Calculated properties

LiRb2AsF6 (Fm-3m)
functional: DFT (PBEsol)
E_form: -2.56 eV per atom

VMoSi4C6 (P3m1)
functional: HSE06 hybrid DFT
E_form: 0.03 eV per atom

Ag3ScY2O6 (C2/m)
functional: r2SCAN meta-GGA
E_form: -2.48 eV per atom

Zn3SnSe2Te2 (R3m)
functional: N12
remark: doubtful: it includes the strain energy of another functional's geometry
E_form: -0.28 eV per atom

IrCa2H5 (I4mm)
functional: PET-OMAD-S (machine-learned potential)
E_form: -0.67 eV per atom

InGaAsSb (I212121)
functional: HSE06 hybrid DFT
remark: doubtful: it includes the strain energy of another functional's geometry
E_form: -0.29 eV per atom

Li3Zn (P-6m2)
functional: optB88-vdW
E_form: -0.05 eV per atom

SnCo2Ge2 (P-3m1)
functional: r2SCAN meta-GGA
E_form: 0.12 eV per atom

AuRu2Hf3 (P4/mmm)
functional: HSE06 hybrid DFT
E_form: -0.78 eV per atom

Al2GaBP4 (P3m1)
functional: optB88-vdW
remark: doubtful: it includes the strain energy of another functional's geometry
E_form: -0.39 eV per atom

CdMgS2 (Pmmn)
functional: r2SCAN meta-GGA
E_form: -1.18 eV per atom

ScTa3Nb4 (P4/mmm)
functional: WC
remark: doubtful: it includes the strain energy of another functional's geometry
E_form: 0.08 eV per atom

Au4PdY (R3m)
functional: HSE06 hybrid DFT
remark: doubtful: it includes the strain energy of another functional's geometry
E_form: -0.59 eV per atom

ZnMg3Cd2S6 (P1)
functional: DFT-LDA
remark: doubtful: it includes the strain energy of another functional's geometry
E_form: -1.12 eV per atom

TiMo2Cu (F-43m)
functional: DFT (PBEsol)
E_form: 0.06 eV per atom

ZrGa2ZnN4 (I-4)
functional: r2SCAN meta-GGA
E_form: -0.80 eV per atom

Bi2Zn2RbCs (P4mm)
functional: r²SCAN-L
E_form: -0.31 eV per atom

B2PSb (R3m)
functional: DFT-LDA
E_form: 0.10 eV per atom

PbAg2SrGe (Imm2)
functional: AM05
remark: doubtful: it includes the strain energy of another functional's geometry
E_form: -0.24 eV per atom

Zn3AgCu2Pd6 (P-1)
functional: DFT (PBEsol)
E_form: -0.25 eV per atom

In5CoY (P4/mmm)
functional: MS1
E_form: -0.33 eV per atom

Au5ZrSb (P4/mmm)
functional: r2SCAN meta-GGA
E_form: -0.19 eV per atom

PdYLiGe (F-43m)
functional: r2SCAN meta-GGA
E_form: -0.79 eV per atom

CuAg2Nb (P4/mmm)
functional: r2SCAN meta-GGA
E_form: 0.51 eV per atom

V2W (Fd-3m)
functional: PET-OMAD-S (machine-learned potential)
E_form: -0.04 eV per atom

Ti3VCN3 (R3m)
functional: HSE06 hybrid DFT
remark: doubtful: it includes the strain energy of another functional's geometry
E_form: -1.49 eV per atom

Zn2Cd2SSe2Te (Amm2)
functional: r2SCAN meta-GGA
E_form: -0.72 eV per atom

Cd2Rb2SSe2 (C2/m)
functional: r²SCAN+SOC
remark: doubtful: it includes the strain energy of another functional's geometry
E_form: -1.08 eV per atom

InZnAgBa (R3m)
functional: DFT (PBEsol)
E_form: -0.24 eV per atom

InB4N5 (Imm2)
functional: PET-OMAD-S (machine-learned potential)
E_form: -0.72 eV per atom

AlPdNiMg (I4/mmm)
functional: LAK
remark: doubtful: it includes the strain energy of another functional's geometry
E_form: -0.51 eV per atom

CuPdRbCsCl6 (I-4m2)
functional: HSE06 hybrid DFT
E_form: -1.21 eV per atom